[ωB97X-D3(BJ)] SiCl(CH2CH3)2(CH3) + Zn(C2H5)2 → SiCl(CH2CH3)3 + Zn(C2H5)(CH3) (gas-phase ligand exchange): change in entropy from reactants to products at 298 K and 1 bar = -7.9 J/(mol K), zero-point vibrational energy contribution to the heat of reaction = -0.4 kJ mol⁻¹
[r²SCAN] hafnium diboride [#191], Al diffusion via vacancies, on Hf's site, paired with a vacancy of Hf, rich limits set by the pure elements or spontaneous vacancies, ignoring other compounds (remark: this method missed its lab check; may not be converged with the cell's size; an upper bound; a lower path may be missing; diffusion in real samples may be far faster): diffusion activation energy at the equilibrium vacancy concentration under Hf-rich conditions = 10.02 eV, diffusion activation energy at the equilibrium vacancy concentration under B-rich conditions = 6.81 eV
[harmonic transition-state theory on optB88-vdW//rev-vdW-DF2] the reaction Al(C2H5)2* + ZrBr4* → Al(C2H5)2Br* + ZrBr3* on Al-terminated D023-ZrAl3(110) (remark: the same calculation in rev-vdW-DF2 missed its lab check on barriers; a reactant or product has no intact minimum): log10 of the reverse rate coefficient in s⁻¹ per surface site at 300 °C, for unit coverages of the reacting species = 10.9
[binary-encounter-Bethe (BEB) theory on G0W0 levels//ωB97X-D3(BJ)] gaseous La(SiMe3)Cl2, name: dichloro(trimethylsilyl)lanthanum (remark: not checked against measurements): maximum total electron-impact ionization cross section = 26.5 Å², electron energy at the peak of the ionisation cross section = 65 eV
[r²SCAN] amorphous In-Ga-Zn oxide (In:Ga:Zn = 3:2:1), O atom (bonded to 2 In and 1 Ga at 1.84 to 2.22 Å), defect-free, quenched sample 6 (remark: such values missed their lab check; a learned potential made the glass): ¹⁷O quadrupole coupling constant (C_Q) = 5.50 MHz, quadrupolar asymmetry parameter ηQ = 0.47
[rev-vdW-DF2] the reaction Rh(hfac)(CO)2* → Rh(CO)2* + hfac* on Rh(111) precovered with 2.5 I per nm², 1.57 nm² cell, hfac: hexafluoroacetylacetonate (remark: this method missed its lab check on clean surfaces' barriers; a ligand is bound by another atom than usual; the barrier may be too high, as the path starts above the reactants' lowest state): reverse activation barrier from the separately adsorbed products = 1.10 eV
[HSE] 1T-HfS2 [P-3m1], Se on S's site: stable dopant charge state q (the only one) = 0.00 e
[rev-vdW-DF2] CdBr2(s) → CdBr2(g), layered structure, space group R-3m, 1 formula unit per primitive cell (remark: this method missed its lab check on differences between like compounds; probably too high, as the crystal has no thermal expansion or disorder; the volume may be wrong, to judge by measurements): sublimation entropy ΔS_sub at 298 K and 1 bar = 168 J/(mol K)
[HSE06 on r2SCAN geometries] amorphous oxide with a metal composition of In:Ga:Zn = 1:3:2, O atom (bonded to 2 Ga and 1 Zn; 2.81 Å from the defect) at an O vacancy holding two H (charge +2; as one H on metal and a hydroxyl; the missing O was bonded to 1 Ga and 3 Zn; nearest metals Zn at 1.8 Å, Zn at 1.9 Å, Ga at 2.2 Å, Zn at 2.9 Å and Ga at 3.3 Å) (remark: such values missed their lab check; a learned potential made the glass): ¹⁷O quadrupole coupling constant (C_Q) = 5.92 MHz
[HSE] gallium monophosphide, Nb replacing Ga, charge +1, spin 1/2, about D2d symmetry, nucleus: Ga with 4 P at 2.35 to 2.38 Å, 3.91 Å from the atom with the most spin, mean of 8 alike (remark: the isotropic part lacks core polarization): ⁶⁹Ga principal hyperfine coupling constant (smallest in magnitude) = 78.5 MHz, ⁶⁹Ga A-tensor eigenvalue of intermediate magnitude = 78.5 MHz, gallium-69 hyperfine parameter along the principal axis of strongest coupling = 91.6 MHz
[r2SCAN+rVV10] iron cluster containing 5 atoms, supported on platinum(111), lowest form found, unreacted with the surface (remark: this method missed its lab check; includes a change of the slab's own moment; the program warned about an electronic state): energy per atom to break the cluster up completely into isolated adatoms on the surface = -0.03 eV, E_detach (one atom to an isolated adatom) = 0.05 eV, per-atom energy with the bulk metal as zero = 0.23 eV, average energy per atom needed to remove all atoms of the cluster from the surface to vacuum as free atoms = 4.65 eV, energy required to break up into separate 3- and 2-atom clusters on the surface = 0.10 eV
[HSE] C interstitial defect in the vicinity of the nitrided SiO2/4H-SiC{0001} polar-face interface, 0.6 Å into the amorphous SiO2 from interface 2, the C face, (000-1), of 4H-SiC against nitrided SiO2, bonded to 1 N + 1 O + 1 Si at charge +2, bonded to 1 N + 1 O + 2 Si at charge -2 (remark: one site in one model): total spin magnetisation in charge state -1 = 1 μ_B, d_min of the C atom (bond to O, q = -1) = 1.348 Å, intrinsic atomic orbital charge, C atom, q = -1 = -0.23 e, peak single-atom spin from Hirshfeld population analysis, on C, in the -1 charge state = 0.47 μ_B
[r2SCAN molecular dynamics] chlorinated HfO2(-111) (monoclinic) with 2.3 terminal Cl and 6.9 bridging Cl per square nanometre, one impact of a neutral 15 eV Ar atom, incident along the normal, aimed at a point 0.1 Å from the middle of the widest gap between the top atoms, on a line that passes 0.14 Å from O 0.6 Å below the top and 1.89 Å from Hf 0.1 Å below the top, slab at 0 K, depths below the host's highest atom, negative above it (remark: the total energy wasn't well conserved; one trajectory, not a mean): ΔPE at 53.7 fs = 8.71 eV, ΔPE at 58.9 fs = 9.20 eV, ΔPE at 132.3 fs = 10.48 eV, ΔPE at 195.3 fs = 7.22 eV, ΔPE at 219.3 fs = 7.34 eV, ΔPE at 267.3 fs = 6.18 eV
[HSE06 ΔSCF] o-Hf0.5Zr0.5O2(100)/a-SiO2 heterostructure, O atom (bonded to 1 H at 0.96 Å, 1 Si at 1.80 Å and 1 Zr at 2.25 Å; bonded to the added H; 0.8 Å into the amorphous SiO2 from the interface) at interstitial H (charge +1; 1.0 Å into the amorphous SiO2 from the interface) in a stack (remark: atoms' shifts narrowly missed their lab check; one small model of the interface; the alloy is an ordered stand-in; includes this model's interface dipole): O 1s BE shift with respect to the mean line of pristine o-Hf0.5Zr0.5O2 = 1.76 eV
[r²SCAN] amorphous In-Zn-O with In:Zn = 1:3, Zn atom (bonded to 4 O; 3.51 Å from the defect) at an O vacancy with one H 2.5 Å away (charge -1; as H on metal; the missing O was bonded to 1 In and 3 Zn; the metals nearest to the vacant site are Zn at 1.5 Å, Zn at 1.7 Å, In at 2.1 Å, Zn at 2.1 Å and Zn at 3.1 Å) (remark: not checked against measurements; a learned potential made the glass; it may ionize in a larger cell; metals trap two of the electrons, and in HSE06 such forms are almost never as stable as charge +1; without the cell's charged background, about 0.2 eV higher per unit of positive charge; with the core hole its sign may differ): Zn 1s BE shift (initial state only) vs. mean Zn BE of the defect-free film = 0.03 eV, initial-state Zn 1s core-level shift (CLS) from the same atom's binding energy in the pristine structure = 0.12 eV
[transition-state theory on HSE06-D3(BJ)//r2SCAN+rVV10 with a ωB97M-V cluster correction] β-Si3N4(10-10) with 4.5 NH2 and 4.5 NH per nm², etch step (*N)3Si(OH) + H2O(g) + H2O(g) → (*N)2Si(OH)2 + *NH + H2O(g) (H2O breaking the Si-N back bond, with a second H2O as the proton's relay), 1.32 nm² cell (remark: r2SCAN+rVV10 missed its lab check on barriers): log10 of the forward rate constant (s⁻¹) at 25 °C, starting from the adsorbed reactant = -34.7, log10 of the forward rate constant (s⁻¹) at 250 °C, starting from the adsorbed reactant = -15.0, log10 of the forward rate constant (s⁻¹) at 600 °C, starting from the adsorbed reactant = -4.5